Simulation summary

Calculations on ordered Sr₀.₅Ca₀.₅LaPt₄ in C2/m with r²SCAN yield an average distance between Ca and its 12 nearest neighbours of 3.252 Å and an average distance between Sr and its 12 nearest neighbours of 3.268 Å.